Compound, Space group, Case, Functional, Remark, Defect formation enthalpy ΔH_f [eV]
Na2Ti6O13, C2/m, "neutral O vacancy (site 1 of 7), 42-atom cell, from the pure elements", hybrid DFT (HSE06), doubtful: it includes the strain energy of another functional's geometry, 5.65
SnAu₆Pd, P6̄m2, "Pd_{Au}× (site 2 of 2), vs. pure elements, 24 atoms/cell", r²SCAN+SOC, doubtful: it includes the strain energy of another functional's geometry, -0.43
Pd14AuBi, P4/mmm, "neutral H interstitial, 32-atom cell, from the pure elements", DFT (r2SCAN), -, -0.14
Rh₅Ir₅Fe₂, P1̄, "V_{Ir}× (next to 3 Fe, 3 Ir and 6 Rh), vs. pure elements, 36 atoms/cell", DFT (LDA), not the ground state; doubtful: it includes the strain energy of another functional's geometry, 2.49
CoLiSO₄F, P1̄, "Hᵢ×, vs. pure elements, 32 atoms/cell", DFT-PBEsol, -, 0.45
CrTiVSe4, P1, "neutral Se vacancy (next to 1 Cr, 2 Ti and 1 V), 35-atom cell, from the pure elements", SevenNet-0 (machine-learned potential), -, 3.05
Sc₂LuYO₆, R3, "V_{O}× (site 2 of 2), vs. pure elements, 40 atoms/cell", r²SCAN+D3(BJ), -, 7.21
Ag4CuIn, P4/mmm, "neutral Cu vacancy, 24-atom cell, from the pure elements", optPBE-vdW, doubtful: it includes the strain energy of another functional's geometry, 0.24
ordered KNaS₀.₅Se₀.₅, P4mm, "V_{K}× (13-fold site), vs. pure elements, 24 atoms/cell", r²SCAN+D4, -, 3.32
Hf4SiC2, P21/m, "neutral Hf vacancy (3-fold site), 28-atom cell, from the pure elements", DFT (r2SCAN), -, 4.85
VWS₂Se₂, Pm, "neutral vanadium antisite on the W site (site 2 of 2), vs. pure elements, 24 atoms/cell", PET-OMat-S (machine-learned potential), doubtful: it includes the strain energy of another functional's geometry, -0.45
Ba₂SrNBi, P4/mmm, "Sr_{Ba}×, vs. pure elements, 30 atoms/cell", PET-OMat-S (machine-learned potential), -, -0.18